Crystal & Symmetry & System & Method & Remark & Result & experiment \\
\hline
trigonal silica (SiO2) & #152 & α-quartz structure, in hydrostatic tension & HSE06 on r²SCAN geometries & the structure may change to another form before the highest stress; on a coarse k-mesh that may miss the band edges & band gap (at r2SCAN's highest stress) 3.04 eV & - \\
cubic gallium arsenide (GaAs) & #216 & in compression along [100], other stresses relaxed & r2SCAN & on a coarse k-mesh that may miss the band edges & band gap (at r2SCAN's highest stress) 0.00 eV & - \\
silicon (Si) & #227 & ordered alloy with C on 1 of 16 Si sites, neutral Si15C cell of symmetry F-43m, in tension along [111], other stresses relaxed & r2SCAN & on a k-mesh that may miss the band edges & calculated band gap (from the highest filled to the lowest empty level, so zero if the guest adds carriers, at 0% tensile strain) 0.00 eV; calculated band gap (from the highest filled to the lowest empty level, so zero if the guest adds carriers, at 1% tensile strain) 0.00 eV; calculated band gap (from the highest filled to the lowest empty level, so zero if the guest adds carriers, at 2.5% tensile strain) 0.00 eV; calculated band gap (from the highest filled to the lowest empty level, so zero if the guest adds carriers, at 5% tensile strain) 0.00 eV; calculated band gap (from the highest filled to the lowest empty level, so zero if the guest adds carriers, at 7.5% tensile strain) 0.00 eV; calculated band gap (from the highest filled to the lowest empty level, so zero if the guest adds carriers, at 8.8% tensile strain) 0.00 eV & - \\
SiC & P63mc & 4H polytype, in uniaxial strain normal to (11-20), lateral lattice held & HSE06 on r²SCAN geometries & on a coarse k-mesh that may miss the band edges & band gap (at r2SCAN's highest stress) 0.70 eV & - \\
free-standing monolayer MoS2 (2H) under 2% biaxial compression & - & - & rev-vdW-DF2 & - & calculated band gap 1.81 eV & - \\
free-standing monolayer WSe2 (2H) under 2% biaxial compression & - & - & r²SCAN+rVV10 + spin-orbit coupling & - & calculated band gap 1.42 eV & - \\
GaN & P63mc & ordered alloy with In on 1 of 6 Ga sites, wurtzite structure, neutral Ga5InN6 cell of symmetry P31m, in tension along [0001], other stresses relaxed & r2SCAN & on a k-mesh that may miss the band edges & calculated band gap (from the highest filled to the lowest empty level, so zero if the guest adds carriers, at 0% tensile strain) 1.76 eV; calculated band gap (from the highest filled to the lowest empty level, so zero if the guest adds carriers, at 1% tensile strain) 1.68 eV; calculated band gap (from the highest filled to the lowest empty level, so zero if the guest adds carriers, at 2.5% tensile strain) 1.56 eV; calculated band gap (from the highest filled to the lowest empty level, so zero if the guest adds carriers, at 5% tensile strain) 1.33 eV; calculated band gap (from the highest filled to the lowest empty level, so zero if the guest adds carriers, at 7.5% tensile strain) 1.07 eV; calculated band gap (from the highest filled to the lowest empty level, so zero if the guest adds carriers, at 10% tensile strain) 0.81 eV & - \\
Σ83 (735)[11-2] symmetric tilt grain boundary in diamond-cubic Ge & - & - & HSE06 & from thin grains and few k-points, so it can be tenths of an eV off; may depend on the cell's size & calculated band gap 0.00 eV & - \\
the (10-14) twin boundary in corundum Al2O3 & - & - & HSE06 & from thin grains and few k-points, so it can be tenths of an eV off; the two grains' band edges are offset, which narrows the gap & calculated band gap 7.04 eV; highest occupied level relative to the bulk valence band maximum 0.10 eV; lowest empty level relative to the bulk conduction band minimum -0.78 eV & - \\
Σ3 (112)[1-10] symmetric tilt grain boundary in rock-salt MgO & - & - & PBEsol & from thin grains and few k-points, so it can be tenths of an eV off & calculated band gap 3.36 eV & - \\
C & Fd-3m & under a constant hydrostatic pressure of 4 GPa, in tension along [111], other stresses relaxed, stress and strain counted from the hydrostatic state & r2SCAN & on a coarse k-mesh that may miss the band edges & band gap (at r2SCAN's highest stress) 1.36 eV & - \\
hexagonal aluminum nitride (AlN) & #186 & cleavage through a sheet of interstitial H in the (10-10) plane, wurtzite structure, 3.24 H per nm² or 1 per 2 primitive cells of the plane, neutral cell, cut between atomic planes 1.79 Å apart, with Al and N outermost on both sides & r2SCAN & on a k-mesh that may miss the band edges & calculated band gap (at a rigid opening of 0.25 Å) 1.65 eV; calculated band gap (at a rigid opening of 0.45 Å) 1.61 eV; calculated band gap (at a rigid opening of 0.65 Å) 1.52 eV; calculated band gap (at a rigid opening of 0.9 Å) 1.38 eV; calculated band gap (at a rigid opening of 1.4 Å) 1.16 eV; calculated band gap (at a rigid opening of 2.2 Å) 1.04 eV & - \\
(211) twin boundary in rutile TiO2 & - & - & HSE06 & from thin grains and few k-points, so it can be tenths of an eV off; may depend on the cell's size & calculated band gap 3.56 eV; highest occupied level relative to the bulk valence band maximum -0.07 eV; lowest empty level relative to the bulk conduction band minimum 0.09 eV & - \\
AlAs & F-43m & in tension along [100], other stresses relaxed & HSE06 on r²SCAN geometries & on a coarse k-mesh that may miss the band edges & band gap (at r2SCAN's highest stress) 0.00 eV & - \\
BaF2 & Fm-3m & cleavage on the (110) plane, fluorite-type structure, cut between atomic planes 2.19 Å apart, with Ba and F outermost on both sides & r2SCAN & on a k-mesh that may miss the band edges & calculated band gap (at a rigid opening of 1.05 Å) 6.63 eV; calculated band gap (at a rigid opening of 1.4 Å) 6.38 eV; calculated band gap (at a rigid opening of 1.9 Å) 6.08 eV; calculated band gap (at a rigid opening of 2.6 Å) 5.84 eV; calculated band gap (at a rigid opening of 3.6 Å) 5.74 eV & - \\
the (311) twin boundary in β-Ga2O3 & - & - & HSE06 & from thin grains and few k-points, so it can be tenths of an eV off; a lower structure may exist & calculated band gap 3.88 eV; highest occupied level relative to the bulk valence band maximum 0.07 eV; lowest empty level relative to the bulk conduction band minimum -0.23 eV & - \\
HfO2 & P21/c & baddeleyite structure, axes a < b < c, β = 100°, in uniaxial strain normal to (100), lateral lattice held & HSE06 on r²SCAN geometries & past the first instability in r2SCAN; on a coarse k-mesh that may miss the band edges & band gap (at r2SCAN's highest stress) 4.98 eV & - \\
hexagonal silicon nitride (Si3N4) & #176 & β-Si3N4-type structure, in tension along [10-10], other stresses relaxed & HSE06 on r²SCAN geometries & on a coarse k-mesh that may miss the band edges & band gap (at r2SCAN's highest stress) 2.72 eV & - \\
cubic indium phosphide (InP) & #216 & in shear on (111) along [-1-12], other stresses relaxed & r2SCAN & on a k-mesh that may miss the band edges & calculated band gap (at 17.5% shear strain) 0.44 eV; calculated band gap (at 21% shear strain) 0.09 eV; calculated band gap (at 24.5% shear strain) 0.00 eV; calculated band gap (at 28% shear strain) 0.00 eV & - \\
free-standing monolayer 1T-PtS2 & - & - & dielectric-dependent range-separated hybrid r²SCAN & - & calculated band gap 3.16 eV & - \\
free-standing monolayer 2H-WS2 & - & - & rev-vdW-DF2 & - & calculated band gap 1.86 eV & - \\
ZnS & F-43m & cleavage on the (111) plane, cut between atomic planes 2.34 Å apart, with Zn outermost on one side and S on the other & r2SCAN & on a k-mesh that may miss the band edges & calculated band gap (at a rigid opening of 1.4 Å) 0.00 eV; calculated band gap (at a rigid opening of 1.9 Å) 0.00 eV; calculated band gap (at a rigid opening of 2.6 Å) 0.00 eV; calculated band gap (at a rigid opening of 3.6 Å) 0.00 eV & - \\
rhombohedral germanium telluride (GeTe) & #160 & polar rhombohedral structure, in tension along [10-10], other stresses relaxed & HSE06 on r²SCAN geometries & on a coarse k-mesh that may miss the band edges & band gap (at r2SCAN's highest stress) 0.95 eV & - \\
cubic cadmium telluride (CdTe) & #216 & in tension along [100], other stresses relaxed & r2SCAN & on a k-mesh that may miss the band edges & calculated band gap (at 12.5% tensile strain) 0.72 eV; calculated band gap (at 15% tensile strain) 0.59 eV; calculated band gap (at 17.5% tensile strain) 0.45 eV; calculated band gap (at 20% tensile strain) 0.29 eV; calculated band gap (at 22.5% tensile strain) 0.00 eV; calculated band gap (at 25% tensile strain) 0.00 eV & - \\
hexagonal zinc oxide (ZnO) & #186 & wurtzite structure, in shear on (11-20) along [0001], other stresses relaxed & HSE06 on r²SCAN geometries & past the first instability in r2SCAN; on a coarse k-mesh that may miss the band edges & band gap (at r2SCAN's highest stress) 2.15 eV & - \\
TiSi2 & Fddd & free-standing 0.56 nm diameter [001] nanowire, with a the shortest axis and c the longest, 15 atoms per repeat, as Ti5Si10 & r2SCAN & partly reconstructed from the ideal cut; magnetic here, unlike the bulk, perhaps spuriously & calculated band gap 0.20 eV & undoped TiSi2 (face-centred orthorhombic, Fddd): band gap 0 eV (a metal, no gap) \\